Calculated properties

- Li2MgPbS4 in I-4, No. 82: DFT (r2SCAN) (remark: doubtful) electron effective mass 0.50 m_e